Calculated properties

an adatom of Bi on free-standing monolayer GaS | r2SCAN+rVV10 (remark: such values missed their lab check) | acceptor ionization energy (0/−): 2.98 eV | (0/−) thermodynamic transition level below the conduction band edge: -0.18 eV | Fermi-level position of the 0/-1 charge-state transition, with the vacuum level as zero: -3.51 eV
quartz (SiO2) in P3221, trigonal, copper at an interstitial site (Cu_i) | r2SCAN with HSE06 band edges (remark: a lower state may be missing; less sure for a partly filled d or f shell; an unsure finite-size correction; the host's gap may be too narrow) | (2+/+) thermodynamic transition level above the valence band edge: 1.37 eV | (2+/+) thermodynamic transition level below the conduction band edge: 6.42 eV
ZnInGaO4 in R3m, rhombohedral, manganese substitutional on gallium (Mn_Ga) | r2SCAN with HSE06 band edges (remark: less sure for a partly filled d or f shell; the host's gap may be too narrow; this method missed its lab check) | (+/0) thermodynamic transition level above the valence band edge: 1.03 eV | donor ionization energy (+/0): 1.99 eV
β-Si3N4, manganese substitutional on silicon (Mn_Si), net spin 3 μB at charge 0 and 4 μB at charge -1 | DFT (r2SCAN) (remark: this method missed its lab check) | acceptor ionization energy (0/−): 1.38 eV | (0/−) thermodynamic transition level below the conduction band edge: 3.61 eV
ordered Hf0.5Zr0.5O2 in Pc, monoclinic, nitrogen-silicon pair (N_O–Si_Hf), an ordered alloy, in its lowest form at each charge | DFT (r2SCAN) (remark: its two charges lie on unlike sites or axes; not checked against measurements) | (3+/2+) thermodynamic transition level above the valence band edge: 1.20 eV | pressure coefficient of the energy separation from the VBM up to the (+3/+2) level: 25 meV/GPa | d(EC − ET)/dp, +3/+2 level: -12 meV/GPa
B-Ta2O5 in C2/c, W on Ta's site | hybrid DFT (HSE06) (remark: spin-orbit coupling matters here, and is left out; less sure for a partly filled d or f shell; a charge may not be stable; the host's gap is unsure) | acceptor ionization energy (0/−): 4.16 eV | (0/−) thermodynamic transition level below the conduction band edge: 0.60 eV | (−/2−) thermodynamic transition level above the valence band edge: 4.38 eV | (−/2−) thermodynamic transition level below the conduction band edge: 0.38 eV | (2−/3−) thermodynamic transition level above the valence band edge: 4.68 eV | (2−/3−) thermodynamic transition level below the conduction band edge: 0.08 eV
HfSiO4 in I41/amd, tetragonal, silicon vacancy defect (Vac_Si), in its lowest form at each charge | DD-r2SCAN (remark: a doubtful state; not checked against measurements) | (−/4−) thermodynamic transition level above the valence band edge: 3.83 eV | pressure coefficient of the energy separation from the VBM up to the (-1/-4) level: 6 meV/GPa | d(EC − ET)/dp, -1/-4 level: 19 meV/GPa
zincblende ZnTe, germanium substitutional on tellurium (Ge_Te) | DD-RSH-CAM (remark: spin-orbit coupling matters here, and is left out) | (+/0) thermodynamic transition level above the valence band edge: 0.43 eV | donor ionization energy (+/0): 2.37 eV | acceptor ionization energy (0/−): 0.82 eV | (0/−) thermodynamic transition level below the conduction band edge: 1.99 eV | (−/2−) thermodynamic transition level above the valence band edge: 1.48 eV | (−/2−) thermodynamic transition level below the conduction band edge: 1.32 eV
interstitial Mg in amorphous Si3N4, mean over cells' lowest sites | PBEsol on r2SCAN geometries (remark: not checked against measurements; a learned potential made the glass; the guest binds to a flaw of the glass in some cells; a charge between them is left out, as it didn't stay on the guest) | (2+/0) thermodynamic transition level above the valence band edge: 1.21 eV
Re on Hf's site beside a vacancy of S in free-standing monolayer 1T-HfS2 | r2SCAN+rVV10 with spin–orbit coupling (remark: such values missed their lab check) | (2+/+) thermodynamic transition level above the valence band edge: 0.51 eV | (2+/+) thermodynamic transition level below the conduction band edge: 1.05 eV | Fermi-level position of the +2/+1 charge-state transition, with the vacuum level as zero: -6.13 eV | (+/0) thermodynamic transition level above the valence band edge: 0.88 eV | donor ionization energy (+/0): 0.69 eV | Fermi-level position of the +1/0 charge-state transition, with the vacuum level as zero: -5.77 eV
N on O's site in amorphous In-Ga-Zn oxide (In:Ga:Zn = 1:1:2), at an O site originally bonded to Zn at 1.98 Å, In at 2.11 Å, Zn at 2.13 Å, In at 2.21 Å | hybrid DFT (HSE06) (remark: a learned potential made the glass; not checked against measurements, and a related check on crystals missed; one site in one model) | (+/−) thermodynamic transition level above the valence band edge: 1.53 eV
Al7BN8 in Cm, Ta on B's site, an ordered alloy | hybrid DFT (HSE06) (remark: spin-orbit coupling matters here, and is left out; less sure for a partly filled d or f shell; the host's gap may be too narrow) | (2+/+) thermodynamic transition level above the valence band edge: 2.99 eV | (2+/+) thermodynamic transition level below the conduction band edge: 2.07 eV | (+/0) thermodynamic transition level above the valence band edge: 3.62 eV | donor ionization energy (+/0): 1.44 eV